Simulation summary

Calculations on Re2MoS5Te in P3m1 with rVV10 yield a D_calc of 7.141 g cm⁻³, an average nearest-neighbor distance of 2.467 angstrom, a lattice parameter a of 3.272 angstrom, a lattice constant c of 18.97 angstrom and an average distance from the Re site to its 6 nearest neighbors of 2.516 angstrom. Calculations on AlSb in No. 136 (ε_[110] = -0.5%, uniaxial) with DFT-PBEsol yield an E_strain of 0.117 meV atom⁻¹ and an applied uniaxial stress (σ > 0 for tension) of -0.228 GPa. In the lab, Au5Sn (ζ', R32) shows a density of 16300 kg/m³, or 16.3 g/cm³. With DFT-PBEsol, we obtain for Au5Sn in No. 12 a D_calc of 17.04 g cm⁻³, an average nearest-neighbor distance of 2.895 angstrom, a lattice parameter a of 9.355 angstrom, a lattice parameter b of 4.148 angstrom, a lattice constant c of 5.856 angstrom and a lattice angle β of the conventional cell of 108.8 degrees. With DFT-PBEsol, we obtain for K2NbBiO6 in No. 225 a formation energy per atom of -1.91 eV per atom.